At the ωB97M-V//ωB97X-D3(BJ) level, the gas-phase dissociation InCl2(dmp) → InCl(dmp) + Cl (dmp: 3-dimethylaminopropyl) (remark: not checked against measurements) shows a bond dissociation energy at 0 K of 4.26 eV.
According to r2SCAN-D4//ωB97X-D3(BJ), the gas-phase dissociation AlBr3(NHMe2) → AlBr3 + HNMe2 (remark: not checked against measurements) has a bond dissociation energy at 0 K of 1.80 eV.
According to ωB97M-V//ωB97X-D3(BJ), the gas-phase dissociation SnMe3(CH2SiMe3) → SnMe3 + CH2SiMe3 (remark: not checked against measurements) has a bond dissociation energy at 0 K of 3.05 eV.
At the B2GP-PLYP-D3(BJ)//ωB97X-D3(BJ) level, the reaction AlCl(NCO)(g) → AlCl(g) + NCO(g) (remark: not checked against measurements) shows a bond dissociation energy at 0 K of 3.30 eV.